bare W(110), reaction [C5H7O2]* + Hf(MeCp)2Me(OMe) → Me* + [C5H7O2]Hf(MeCp)2(OMe)* (Hf(MeCp)2Me(OMe) = methoxo(methyl)bis(methylcyclopentadienyl)hafnium) at a full inhibitor layer of acetylacetone (enol) (bound by Hacac → C5H7O2* + ½ H2; 2.7 per nm²), 1.48 nm² cell
functional: r2SCAN+rVV10
remark: an unconfirmed saddle
Bader partial charge on the reacting W atom in the transition-state structure: 0.30 e
Bader partial charge on the reacting O atom in the transition-state structure: -1.24 e
Bader partial charge on the reacting Hf atom in the transition-state structure: 2.30 e
Bader partial charge on the reacting C atom in the transition-state structure: -0.47 e